## CdMnO2 in #156
r²SCAN+U results
volume per atom: 14.8 Å³/atom